{"compound": "Ge", "space_group": "Fd-3m", "system": "ordered alloy with Zn on 1 of 16 Ge sites, neutral Ge15Zn cell of symmetry F-43m, in tension along [111], other stresses relaxed", "method": "HSE06 on r2SCAN geometries", "remark": "not checked against measurements; a rough estimate, from a coarse k-mesh; earlier instabilities weren't tested", "ideal tensile strength estimated at the r2SCAN peak strain [GPa]": 14.3}
{"compound": "Sc substituting for Cu at the Σ5 (210)[001] symmetric tilt grain boundary in fcc Cu", "system": "one Sc atom per 0.14 nm² of boundary, pulled along its normal at 0 K with the lateral lattice held, 30-site bicrystal 3.6 Å across at its narrowest with boundaries 12 Å apart", "method": "r2SCAN", "remark": "not checked against measurements; a rearranged structure's, as it gave way in part first, so it may depend much on the loading steps; usually a few % past an instability", "theoretical tensile strength (peak normal stress) [GPa]": 13.0}